Sr2CdWO6 [P21/c] by DFT-HSE06 => calculated VBM–CBM gap 4.74 eV
RbYO2 [R-3m, rhombohedral] by DFT-r2SCAN => density 5.02 g/cm³, energy relative to the most stable decomposition products -115 meV/atom, E_coh 5.59 eV per atom